Within r2SCAN meta-GGA, GaAl3As2PSb (Pm) is found to have a mean bond length at the Al site for 4-fold coordination of 2.493 angstrom.
triclinic ZnIn$_{2}$S$_{2}$Se$_{2}$ (P1) (at 6 GPa) was studied in HSE06 hybrid DFT, where its a equals 5.389 angstrom, its b lattice parameter equals 5.433 angstrom, its c equals 6.678 angstrom, its crystal density equals 5.347 g/cm3, its ⟨d$_{NN}$⟩ equals 2.378 angstrom and its shortest Se–neighbor distance in the first coordination shell equals 2.420 angstrom.